| Formula | Functional | Remark | Penetration barrier through the sheet from the landing site [eV] |
|---|---|---|---|
| one Cu atom on free-standing monolayer 1H-NbS2 with two S vacancies, one in each face and as close as they can be | r2SCAN+rVV10 on rev-vdW-DF2 geometries | not checked against measurements; noisy, as this method makes the sheet falsely magnetic | 1.27 |